r2SCAN run on DyCuS2 (Pnma) finished: elastic constant (C44) = 24.0 GPa, elastic constant (C55) = 44.2 GPa, elastic constant (C66) = 24.9 GPa
r²SCAN+rVV10 run on Rb2PuI2Cl4 (C2/m) finished: mean electron effective mass = 20.00 m_e